DFT results

* SnZrSe₄ (tin zirconium selenide) [I-4]: DFT-LDA (remark: doubtful) hole effective mass (harmonic mean over directions) 0.590 m_e
* BGa₂P₃ [P3m1]: DFT (PBEsol) hole effective mass (harmonic mean over directions) 0.240 m_e, Hill shear modulus 65.28 GPa, isotropic Young's modulus in the Voigt–Reuss–Hill (VRH) scheme 160.9 GPa, elastic modulus C11 183.1 GPa, elastic modulus C12 54.28 GPa
* fluorite CaF₂, at a pressure of 10 GPa: RPBE hole effective mass (harmonic mean over directions) 1.957 m_e
* 3C-CSi [F-43m], -3.6% biaxial (001) strain at constant perpendicular cell length: DFT (PBEsol) (remark: doubtful) hole effective mass (harmonic mean over directions) 0.513 m_e; vs measured: unstrained CSi (3C, F-43m): hole mass = 0.45 m_e
* ScAlN₂ (scandium aluminum nitride) [P-4m2], +1.5% biaxial (100) strain at constant perpendicular cell length: GLLB-SC hole effective mass (harmonic mean over directions) 2.464 m_e
* InGa₂AlAs₄ (indium gallium aluminum arsenide) [P-4m2]: DFT (PBEsol) hole effective mass (harmonic mean over directions) 0.074 m_e, Hill shear modulus 36.93 GPa, isotropic Young's modulus in the Voigt–Reuss–Hill (VRH) scheme 93.45 GPa, elastic modulus C11 122.8 GPa, elastic modulus C12 26.36 GPa
* rock-salt ClLi [Fm-3m], (001) in-plane biaxial strain of +1.2%: DFT (PBEsol) (remark: doubtful) hole effective mass (harmonic mean over directions) 1.109 m_e
* 3R-AgInO₂, (0001) in-plane biaxial strain of +0.5%: DFT (PBEsol) (remark: doubtful: the gap is so narrow that the bands may be inverted) hole effective mass (harmonic mean over directions) 0.868 m_e
* KNa₃Mg₄Sb₄ (potassium sodium magnesium antimonide) [I4mm]: DFT (PBEsol) (remark: doubtful) hole effective mass (harmonic mean over directions) 0.266 m_e
* zinc-blende AlP [F-43m], at a pressure of 4 GPa: PBEsol+D3 hole effective mass (harmonic mean over directions) 0.356 m_e
* α-NaFeO2-type InNaO₂ [R-3m], in the CuInO₂ lattice: DFT (PBEsol) (remark: doubtful) hole effective mass (harmonic mean over directions) 1.729 m_e
* InAlP₂ (indium aluminum phosphide) [P-4m2], in the GaAlP₂ lattice: DFT (PBEsol) hole effective mass (harmonic mean over directions) 0.282 m_e